{"formula": "MgNi6Ge6", "sg": "P6/mmm", "case": "(10-11) surface, 7.6 Å film", "xc": "DFT-PBEsol", "density of states within about 0.2 eV of the Fermi level [states/eV per atom]": 0.527}
{"formula": "Sr2Mg5In3", "sg": "P-4m2", "case": "neutral In-on-Mg antisite (site 1 of 4), 30-atom cell", "xc": "DFT-r2SCAN", "density of states within about 0.4 eV of the Fermi level [states/eV per atom]": 0.454}
{"formula": "Ti4NbNi3Ge4", "sg": "Pm", "case": "neutral Ni-on-Ti antisite (next to 5 Ge), 24-atom cell, from the pure elements", "xc": "DFT-PBEsol", "formation energy [eV]": 1.7}
{"formula": "(10-10) hexagonal Ta2PdAl3 surface", "sg": "P63/mmc", "case": "8.9 Å thick", "xc": "DFT-PBEsol", "density of states within about 0.2 eV of the Fermi level [states/eV per atom]": 0.714}
{"formula": "monoclinic NbW3S3Se5", "sg": "Pm", "case": "N_S (site 2 of 3), on 1 of 6 sublattice sites", "xc": "r2SCAN+rVV10", "density of states within about 0.4 eV of the Fermi level [states/eV per atom]": 0.290}
{"formula": "KFeFCl2", "sg": "P4/mmm", "xc": "PBE0", "remark": "doubtful", "theoretical widest gap near the Fermi level [eV]": 4.919}
{"formula": "monoclinic Ba2AgIn2", "sg": "C2/m", "case": "Mg_In (3-fold site), on 1 of 12 sublattice sites", "xc": "DFT-HSE06", "substitution energy [eV]": 0.8}
{"formula": "monoclinic Ta3ReS6Se2", "sg": "Cm", "case": "P_Se, on 1 of 4 sublattice sites", "xc": "HSE06+D3(BJ)", "remark": "doubtful: the cell isn't fully relaxed", "substitution energy [eV]": 1.6}
{"formula": "Rb2P3", "sg": "Fmmm", "case": "neutral P vacancy (site 2 of 2), 30-atom cell, P-rich", "xc": "DFT (LDA)", "remark": "doubtful: it includes the strain energy of another functional's geometry", "formation energy [eV]": 1.8}
{"formula": "(100) monoclinic Ba2In3Bi2 surface", "sg": "C2/m", "case": "17.3 Å thick", "xc": "DFT-r2SCAN", "work function [eV]": 3.4}
{"formula": "trigonal SnGe2SSe2", "sg": "P3m1", "case": "neutral Se_Sn (next to 3 S and 3 Se), 36-atom simulation cell, with respect to the elemental phases", "xc": "DFT-PBEsol", "formation energy [eV]": 1.4}
{"formula": "Ba2In2O5", "sg": "C2/m", "case": "Ga substituting for In, 1 in 8", "xc": "PET-OMat-S (machine-learned potential)", "substitution energy [eV]": -0.7}
{"formula": "trigonal In2TeSe", "sg": "P-3m1", "case": "nanosheet, 1 ML", "xc": "TASK", "remark": "doubtful", "electron affinity [eV]": 3.4}
{"formula": "Zr6PdIn", "sg": "I4/mmm", "xc": "DFT-r2SCAN", "density of states within about 0.2 eV of the Fermi level [states/eV per atom]": 0.793}
{"formula": "monoclinic Ba2HgAsBi", "sg": "Cc", "case": "neutral V_As, supercell of 30 atoms", "xc": "DFT (LDA)", "theoretical gap between filled and empty levels [eV]": 0.000}
{"formula": "Y2NBr3", "sg": "C2/m", "xc": "DFT-r2SCAN", "formation energy [eV/atom]": -2.2}